First-principles data

Within r2SCAN+rVV10, an I atom (bonded to 3 Mo of the surface; one of 2 alike) of reacted SiH2I2 (split into SiH2 (on O) and 2 × I (on Mo)) on half-monolayer (2×1) phase of O in triply coordinated sites on Mo(110) (coverage 0.89 per nm²) (remark: other products may be lower) is found to have a shortest bond length I-Mo (to the surface) of 2.80 Å, a longest bond length I-Mo (to the surface) of 3.05 Å and a height above the adsorbate-free surface's top heavy atom of 1.3 Å.